compound & space group & method & remark & top zone-centre optical mode [cm-1] \\
\hline
Al$_{2}$NP & P3m1 & RPBE & without LO-TO splitting & 620 \\
CoCuAl2 & P4/mmm & PET-OMat-S (machine-learned potential) & without LO-TO splitting & 355 \\